Computed values

We ran DD-PBE0 on F on O's site in amorphous InGaZnO4 of low density (4.75 g/cm³) (at an O site originally bonded to Zn at 2.06 Å, In at 2.07 Å, In at 2.09 Å, Fermi level at the conduction band minimum, against ½F2 and ½O2) (remark: a learned potential made the glass; not checked against measurements; one site in one model) and found that its formation energy (charge +1) is -0.38 eV and its formation energy (charge -1) is -1.67 eV.
We ran HSE06+D3(BJ) on a single sulfur vacancy close to the hBN/1L MoS₂ heterointerface (1.5 Å into the monolayer MoS2 from interface 2, at a site bonded to 3 Mo, Fermi level at the VBM of monolayer MoS2, against orthorhombic S8) (remark: one site in one model; includes a wider rearrangement of the stack; not converged with the cell's size; not checked against measurements) and found that its formation energy (charge +1) is 3.45 eV and its formation energy (charge 0) is 3.52 eV.